Sc4TaC4 (R-3m, rhombohedral), dilute O dopant; r2SCAN meta-GGA; misfit volume of substitutional oxygen on the carbon sublattice -8.1 Å^3